Computed values

[r²SCAN] Pd, slab model of the (101̄0) surface, ~14 Å thick, outermost Pd replaced by Rh: calculated band gap = 0.0 eV